Calculated properties

Task: estimate the DFT (r2SCAN) result for Au substituting for Ni (Au_Ni) in RuNi2Ga3 (#123) (substitution level 1/8).
Answer: average DOS within approximately ±0.4 eV of the Fermi level 0.393 states/eV per atom

Task: estimate the hybrid DFT (HSE06) result for Cl substituting for O (Cl_O) (site 4 of 4) in Na4CoO4 (#2) (substitution level 1/16) (remark: not the ground state).
Answer: length of lattice vector a 5.820 Å, length of lattice vector b 5.697 Å, lattice parameter c 8.899 Å, d_avg (doped site to nearest atom) 2.535 Å and lattice volume change on a per-atom basis 5.705 %